DFT results

Q: What does DD-RSH-CAM with spin-orbit coupling give for wolframite-type ScNbO4 (space group P2/c)?
A: The theoretical DD-RSH-CAM minimum direct gap minus fundamental gap is 0.06 eV.

Q: What does HSE06 give for monoclinic FeZr₂₄W₇N₄₈ (space group Cm)?
A: The theoretical band gap is 1.8 eV.

Q: What does HSE06 give for triclinic Ag₁₆Cu₈PtO₄(PO₄)₇ (space group P1)?
A: The theoretical band gap is 0.8 eV.

Task: estimate the r2SCAN result for orthorhombic GdGa (space group Cmcm).
Answer: shear elastic modulus 40 GPa and Young modulus 100 GPa

Q: What does r2SCAN give for orthorhombic Zn₃CrN₄ (space group Pmn2₁)?
A: The mass density is 5.60 g/cm3, the E_compound − E_competing phases is -36 meV atom⁻¹ and the cohesive energy of the solid is 3.65 eV atom⁻¹.

Q: What does r2SCAN, from the Fermi surface give for tetragonal BaCu₉Ge₄ (space group I4/mcm)?
A: The ⟨ω_p⟩ is 3.27 eV.

Task: estimate the r2SCAN result for Mg2Cd2Te3Se (space group P-4m2).
Answer: net spin moment 0.0 μ_B/atom

Task: estimate the HSE06 result for monoclinic NbV₃O₈ (space group Cm).
Answer: net spin moment 0.0 μ_B/atom

Q: What does r2SCAN give for orthorhombic Hf₂₄ZnGe₁₅ (space group Imm2)?
A: The bulk modulus is 141 GPa.

Q: What does r2SCAN give for orthorhombic magnesium orthovanadate (Mg₃V₂O₈) (space group Cmce) (remark: without LO-TO splitting)?
A: The top zone-centre optical mode is 926 1/cm.

Q: What does HSE06 give for orthorhombic Ba₂CdAs₂ (space group Ibam)?
A: The theoretical minimum vertical gap between the valence and conduction bands is 1.42 eV.

Q: What does r2SCAN give for hexagonal PrAuGe (space group P6₃mc)?
A: The formation energy is -0.9 eV atom⁻¹.

Task: estimate the r2SCAN result for the (210) cubic HfNb₂Mo surface (space group Fm-3m).
Answer: γ_surf 2.3 J m⁻²

Q: What does r2SCAN give for the (010) orthorhombic Y₂Cu₂Ag surface (space group Cmmm)?
A: The γ_surf is 1.1 J m⁻².

Q: What does r2SCAN give for tetragonal AgCuAl₂Te₄ (space group I-4)?
A: The net spin moment is 0.0 μ_B/atom.

Task: estimate the the study of a defect in HSE06 (with r2SCAN+rVV10's lattice and size correction) result for a chlorine-on-oxygen substitution (ClO) in triclinic CdC₂O₂N₂H₆I₂ (space group P-1).
Answer: HSE06 donor charge transition level below the conduction band minimum 2.20 eV, E_A − E_VBM of the defect (HSE06) 1.84 eV and HSE06 depth of the defect's deepest level from the nearer band edge 1.84 eV